r2SCAN shifted to the HSE06 gap run on Na3PaO4 (Fmmm) finished: na(589 nm) = 1.75, n (E ∥ b, λ = 589 nm) = 1.86, refractive index at 589 nm for light polarized along c = 1.79
r2SCAN+rVV10 run on La5CoSb2 (Pbam) finished: imaginary part of the dielectric constant due to interband transitions at 3 eV = 11, imaginary part of the dielectric constant due to interband transitions at 5 eV = 8.1
DFT (r2SCAN) run on Pd₆AgYO₈ (Pm3̄, no. 200) finished: Re(ε) at 633 nm = 2.4, imaginary part of the dielectric function at 633 nm = 11
DFT (r2SCAN) run on Zn₇Ir (Fm3̄m, no. 225) finished: volume-normalised absorption cross-section of a small spherical particle in water over 400–700 nm = 14 μm²/μm³, volume-normalised absorption cross-section of a small spherical particle in water over 700–1350 nm = 4.8 μm²/μm³
DFT (r2SCAN) run on Sc₂Ba₃O₇ (I4/mmm, no. 139) finished: magnetisation μ0M = 0.12 T, spin polarisation P(EF) = -100 %
r2SCAN+rVV10 run on Hg₂CaBr₆ (C2/c, no. 15) finished: energy above the ground-state hull = 50 meV per atom, atomisation energy per atom = 2.48 eV atom⁻¹, crystallographic density Dx = 5.25 g cm⁻³, formation enthalpy with spin-orbit coupling = -1.076 eV atom⁻¹
r2SCAN+U run on Sr2FeRuO6 (C2/m) finished: density-of-states mass of conduction electrons = 7.2 m₀, effective DOS Nc (T = 300 K) = 4.9e+20 cm⁻³, ΔE to next CB (same spin) = 0.04 eV, effective mass (holes) = 2.4 m₀, hole DOS effective mass = 7.8 m₀, effective valence band density of states (300 K) = 5.5e+20 cm⁻³
DFT (r2SCAN) run on InPtSr (Pnma, no. 62) finished: resistivity–mean free path product along the worst axis = 27.9 ×10⁻¹⁶ Ω m²